According to DFT-r2SCAN, Th₃NiAs₆ (thorium nickel arsenide) in P4/nmm has a volume of 22.4 Å3/atom. According to diffusion Monte Carlo on cohesion (with LDA's fixed nodes), phospham in P1 has a DMC atomization energy per atom of 4.17 eV per atom. According to r2SCAN+U, LiNiO2 in P21/c has a volume of 8.4 Å3/atom. At the DFT-r2SCAN level, intermetallic Lu₂YPt₂ in P4/mbm shows a magnetic moment per atom of 0.00 μB per atom. At the r2SCAN+U level, SmMnO3 in P63cm shows a formation enthalpy of -2.97 eV per atom. At the DFT-r2SCAN level, WFe2 in P63/mmc shows a maximum atomic magnetic moment μ_max of 2.66 Bohr magnetons, a μ_0M_s of 1.56 T and a spin polarization ratio at the Fermi energy (absolute value) of 10 %. At the DFT-r2SCAN level, NiAs₂O₆ in P3̄1m shows a formation enthalpy of -1.31 eV per atom. According to rev-vdW-DF2, 3R-tungsten disulfide in R3m has a formation enthalpy of -0.89 eV per atom. When WS2 (hexagonal, P63/mmc) is measured, the formation enthalpy is -259.4 kJ/mol, or -0.8962 eV/atom (298 K).